Simulation summary

Task: estimate the DFT-r2SCAN result for ordered Co3Si1.5Ge0.5 (space group Cm).
Answer: mean distance from Si to its 8 nearest neighbours 2.312 Å and mean distance from Ge to its 8 nearest neighbours 2.349 Å

Q: What does DFT-PBEsol give for ordered Zr0.5Ti0.5Si0.75Ge0.25Te (space group Fmm2)?
A: The mean distance from Si to its 8 nearest neighbours is 2.665 Å.

Task: estimate the DFT-r2SCAN result for Sr12Si3GeO4 (space group Pm).
Answer: mean distance from Si to its 8 nearest neighbours 3.378 Å and mean distance from Ge to its 8 nearest neighbours 3.381 Å